First-principles data

Formula & Case & Theory & Remark & Result \\
\hline
uncovered Mo(110) surface & reaction Cl* + SiMe3* → SiMe3Cl (ligand's removal by a reducing agent's fragment; following SiMe3Cl → SiMe3* + Cl*; the grafted Si is bonded to three Mo of the surface), 1.12 nm² cell & RPBE//r2SCAN+rVV10 & not checked against measurements & activation energy barrier (E$_{a}$) 1.76 eV; barrier for the back reaction of the adsorbed products 0.61 eV; overall energy barrier including desorption (largest rise from any state to a later one) 1.76 eV \\
the reaction SiF2* → SiF* + F* on Ru/Si-terminated CsCl-type RuSi(110) & - & RPBE//rev-vdW-DF2 & no saddle, and the path may rise further & barrier along the proposed path, relative to the adsorbed reactant 0.88 eV; top of the proposed energy profile, with the gas-phase reactant as the zero of energy -0.96 eV \\